Compound	System	Theory	Remark	Bader atomic charge of the reacting hafnium atom in the transition-state structure [e]	Bader atomic charge of the reacting oxygen atom in the transition-state structure [e]	Bader atomic charge of the reacting sulfur atom in the transition-state structure [e]	Bader atomic charge of the reacting chlorine atom in the transition-state structure [e]
clean amorphous HfO₂ surface	etch step SOCl2(g) → Cl (on 1 Hf) + SOCl (on 1 Hf and 1 O), with the surface's O-Hf formed, and Hf-O parted (SOCl2 breaking its S-Cl bond), cell area 1.19 nm²	r2SCAN+rVV10	one patch of a glass that a learned potential made	2.66	-1.22	1.84	-0.38